DFT results

| Formula | Symmetry | Case | Theory | Remark | Result |
|---|---|---|---|---|---|
| copper dialuminide | I4/mcm, No. 140 | In diffusion via vacancies, on Al's site, paired with a vacancy of Al | PBEsol on r²SCAN geometries | not checked against measurements; activation energies built on it missed their lab check | E_m in the (110) plane 0.84 eV; upper bound on the barrier to 3D long-range migration, E_m 1.19 eV; E_saddle,max (solute hops) − E_min (solute–vacancy pair) 0.91 eV |
| Hf₀.₅Zr₀.₅O₂:Ti (Pca2₁, Ti on 6.25% of cation sites) | - | clamped to the polar phase's (001) plane at +3% biaxial strain, in its own lowest orientation, one quasi-random Hf15Zr15Ti2O64 cell | DFT (r2SCAN) | not checked against measurements | minimum pseudocubic lattice parameter 4.971 Å; intermediate pseudocubic lattice constant 5.181 Å; largest pseudocubic lattice parameter 5.423 Å |